MnFe2Ni3 [C2/m], (100) biaxial strain, ε = -0.5% / MEAM (force field) / cell volume per atom 11.5 Å^3/atom
TaO [Pm-3m] / r2SCAN+rVV10 / mean density of states in a window of roughly ±0.2 eV centred on E_F 0.261 states/eV per atom
ordered Na3OBr0.5I0.5 [P4/mmm] / r2SCAN meta-GGA / calculated minimum direct band gap 2.490 eV
NaLaHfZrO6 [F-43m], at the lattice parameters of NaLaHfTiO6 / LAK (remark: doubtful) / effective mass of electrons 2.10 m_e